First-principles data

We ran r2SCAN on the (100) surface of K3AuGe4 (space group Pmmn) and found that its surface energy is 0.36 J/m2.